Simulation summary

## Y8AuAs3Te4 (R-3m)
r²SCAN+rVV10 results
mean atomic volume: 27 Å³ per atom

## CmZnSbO (No. 129)
r2SCAN results
in-plane (ab) electron effective mass: 0.14 m_e
electron mass parallel to the c-axis: 2.5 m_e

## AcPu₂N₄ (No. 227)
r2SCAN results
volume magnetization μ0M: 0.66 T
degree of spin polarisation at the Fermi energy: 100 %

## Rb₄MgPu₃O₁₂ (No. 229)
r2SCAN results
conduction-band effective mass: 3.40 m_e

## Nb₆Al₇ (No. 166)
r2SCAN results
remark: metallic, and in good metals electrons carry most of the heat
Pugh ratio (K/G): 1.61
vl: 7.00 km s⁻¹
transverse sound velocity: 4.08 km s⁻¹
vm: 4.53 km s⁻¹
Debye temperature: 532 K
lower limit of lattice thermal conductivity: 1.3 W/m·K

## Ca₃Ag₃Zn₈ (No. 71)
r2SCAN results
imaginary part of the dielectric constant due to interband transitions at 0.5 eV: 96
imaginary part of the dielectric constant due to interband transitions at 0.75 eV: 57
imaginary part of the dielectric constant due to interband transitions at 1 eV: 48
imaginary part of the dielectric constant due to interband transitions at 1.25 eV: 38
imaginary part of the dielectric constant due to interband transitions at 1.5 eV: 29
imaginary part of the dielectric constant due to interband transitions at 2 eV: 13

## Ba₂AgSn (No. 11)
r2SCAN results
electronic DOS at the Fermi energy: 0.66 per eV per atom

## LaNi₃As₂ (No. 12)
r2SCAN results
principal EFG component Vzz at the La site: -4.07 ×10²¹ V/m²
EFG asymmetry parameter η at the La site: 0.19
La quadrupolar coupling magnitude: 20.3 MHz
highest ν_NQR(La): 4.33 MHz

## Ir3GeB (P21/m)
r2SCAN results
formation energy per atom: -0.2 eV/atom

## Au7Zn2Ga2 (Imm2)
r2SCAN results
C_abs/V of a small sphere in water (400–700 nm): 17 μm²/μm³
C_abs/V of a small sphere in water (700–1350 nm): 2.5 μm²/μm³

## Ti₄NiBi₂ (No. 140)
r2SCAN results
Bi 6p electron count per atom (filled states): 3.8
occupied Bi 6p band center relative to the Fermi level: -3.06 eV

## AuNpO2(TeO3)2 (C2/m)
r²SCAN+SOC results
spin splitting ΔEVB: 0.00 meV
k-linear spin-splitting coefficient of the valence band: 0.00 eV Å
spin splitting of the conduction band: 0.00 meV
coefficient α of the linear-in-k spin splitting in the conduction band: 0.00 eV Å